DFT results

r²SCAN molecular dynamics predicts that the recoil ejection of SiF from the surface of Si(100)-(2×1):Cl surface (one Cl per dimer atom) after substitution of F for Cl at 0.8 sites/nm² (8.288 eV center-of-mass recoil of SiF along the outward normal, with its Si atom 1.95 Å below the highest atom and 3 Si-Si bonds to the substrate, cell area 1.18 nm², T = 0 K, one trajectory) has a pull-back force on SiF at 9.09 fs of 3.51 eV/Å, a pull-back force on SiF at 19.07 fs of 4.77 eV/Å, a pull-back force on SiF at 31.17 fs of 2.34 eV/Å, a pull-back force on SiF at 46.39 fs of 0.87 eV/Å, a pull-back force on SiF at 64.98 fs of 0.99 eV/Å and a pull-back force on SiF at 82.83 fs of 0.75 eV/Å.